La4Ni14Br (space group Cmmm) was studied in r²SCAN (remark: the magnetic order is undecided), where its net magnetization equals 0.2 μB per atom.
Within r²SCAN, TiPt5Si (space group Cmcm) is found to have a net magnetization of 0.0 μB per atom.